First-principles data

formula  symmetry  system  functional  volume [Å³ per atom]
monoclinic Co4NiSi10  No. 12  -1.2% axial strain in the [010] direction  r2SCAN  12.5
trigonal RuWN2  No. 156  -  PBE  11.6
orthorhombic WTaAg2  No. 44  pressure: 3 GPa  r2SCAN  17.1
monoclinic Sr2HfZrO6  No. 12  -  optB88-vdW  14.0